Simulation summary

In3AlP2As2 (space group Fmm2), Amm2 order with 50% unlike pairs by WC (remark: doubtful: it includes the strain energy of another functional's geometry) -> energy per atom referenced to the Pmm2 atomic arrangement -4.979 meV/atom
ordered In₀.₅Al₀.₂₅Ga₀.₂₅As₀.₇₅Sb₀.₂₅ (space group #38), Amm2 chemical order, 100% hetero-pairs by DFT-PBEsol -> energy per atom referenced to the Pmm2 atomic arrangement 9.044 meV/atom
ordered SrHf₀.₅Ti₀.₅O₃ (space group #225) by PET-OMAD-S (machine-learned potential) (remark: doubtful: the cells may differ in a second way, such as a distortion that only some of them made, so their differences needn't come from the stated change) -> energy per atom referenced to the Pmm2 atomic arrangement -9.253 meV/atom
ordered BaHf₀.₅Ti₀.₅O₃ (space group #123) by PET-MAD-S 1.6 (machine-learned potential) (remark: doubtful: the cells may differ in a second way, such as a distortion that only some of them made, so their differences needn't come from the stated change) -> energy per atom referenced to the Pmm2 atomic arrangement 4.782 meV/atom
In4PAs3 (space group Fmm2) by DFT (LDA) -> energy per atom referenced to the Pmm2 atomic arrangement -0.526 meV/atom
InGaAl2P3As (space group Amm2), Amm2 order with 100% unlike pairs by DFT (LDA) (remark: doubtful: it includes the strain energy of another functional's geometry) -> energy per atom referenced to the Pmm2 atomic arrangement -1.547 meV/atom
ScBa₂TaO₆ (space group #123), P4/mmm chemical order, 67% hetero-pairs by DFT (LDA) (remark: doubtful: it includes the strain energy of another functional's geometry) -> energy per atom referenced to the Pmm2 atomic arrangement -34.31 meV/atom
ordered In₀.₂₅Al₀.₇₅P₀.₅As₀.₅ (space group #24) by LAK (remark: doubtful: it includes the strain energy of another functional's geometry) -> energy per atom referenced to the Pmm2 atomic arrangement -5.010 meV/atom